Crystal & System & Method & Remark & Isotropic ²⁹Si hyperfine coupling a [MHz] & Axial ²⁹Si hyperfine coupling b (A∥ = a + 2b) [MHz] \\
\hline
silicon & Se_Si-Au_Si associate, charge +1, spin 1, about C3v symmetry, nucleus: Si with 4 Si at 2.35 to 2.36 Å, 5.92 Å from the atom with the most spin, mean of 6 alike & DD-PBE0 on HSE06 geometries & the ground state is unsure; the isotropic part lacks core polarization & -10.4 & -2.32 \\
zincblende silicon carbide & Cu_Si center, 3C polytype, charge -1, spin 1, about C3v symmetry, nucleus: Si with 4 C at 1.86 to 1.90 Å, 3.06 Å from the atom with the most spin, mean of 6 alike & r2SCAN on HSE06 geometries & the isotropic part lacks core polarization & 4.85 & -0.56 \\